Crystal; Symmetry; Case; Method; Remark; Result
PtTa₂S₂Se₄; -; Se-site P (3-fold site) in a sheet, doped with 12.5% phosphorus; AM05; doubtful; work function 5.5 eV
SrIrGaO₆; P312; -; r2SCAN meta-GGA; -; volume 14 Å³ per atom
(001)-oriented TiTaB₃ surface; Cmcm; 9.2 Å thick layer; r2SCAN meta-GGA; -; work function 4.3 eV
TiCoAgAl; P4mm; -; EAM (force field); "doubtful: it relaxed to a cell whose proportions differ from the given one's by over 8%; without LO-TO splitting"; top optical phonon 277 cm⁻¹
(11-20)-oriented IrCo₂AgAl₄ surface; R-3m; 10.4 Å thick layer; r2SCAN meta-GGA; -; surface energy 1.6 J/m²
AgBiOSe; P4/nmm; neutral Se-site vacancy, 32-atom supercell, referenced to the pure elements; PET-OMat-S (machine-learned potential); -; defect formation energy 1.5 eV
CaRuGa₂; R-3m; neutral Ca-site vacancy, 32-atom supercell, referenced to the pure elements; r2SCAN meta-GGA; -; defect formation energy 3.2 eV
Fe3GaSn2; P6/mmm; neutral Ga vacancy, 36-atom cell, from the pure elements; DFT (PBEsol); doubtful; defect formation energy 3.5 eV